Computed values

Within r2SCAN+rVV10, the reaction Hf(OtBu)4 → Hf(OtBu)3* + OtBu* (Hf(OtBu)4 = tetrakis(tert-butoxo)hafnium) at a full inhibitor layer of butanethiol (bound by BuSH → C4H9S* + ½ H2; 6.1 per nm²), less one molecule per cell, on W(110) (clean surface) (surface cell area 1.48 nm²) (remark: not checked against measurements; a surface atom is drawn up, over an unknown barrier; from a constrained structure, not a true saddle; the reference layer relaxed to a lower form) is found to have a transition-state energy (relative to the separated reactants) of 5.60 eV, an activation barrier (from the adsorbed state) of 6.54 eV and a shift of the transition-state energy by the inhibitor (inhibited less uninhibited surface, each at its best site) of 8.51 eV. The reaction [C4H10O3Si]H* + Hf(NMe2)4 → [C4H10O3Si]Hf(NMe2)3* + HNMe2 (Hf(NMe2)4 = tetrakis(dimethylamido)hafnium) at a full inhibitor layer of butyltrihydroxysilane (bound by Si(nBu)(OH)3 + OH* → SiC4H11O3* + H2O; 4.2 per nm²) on a-HfO2 with an OH site density of 6.7 sites/nm² (surface cell area 1.19 nm²) was studied in rev-vdW-DF2//r2SCAN+rVV10 (remark: not checked against measurements; one patch of a glass that a learned potential made; the reference layer relaxed to a lower form), where its transition-state energy (relative to the separated reactants) equals -0.29 eV, its activation barrier (from the adsorbed state) equals 0.38 eV, its reaction energy (from the separated reactants to the adsorbed products) equals -0.87 eV and its reaction energy (from the separated reactants to the separated products) equals -0.68 eV.